{"compound": "Al₁₂W₂NbTi", "space_group": "Pmmm", "method": "r2SCAN", "maximum first-shell Al–neighbour separation r_max [Å]": 2.867}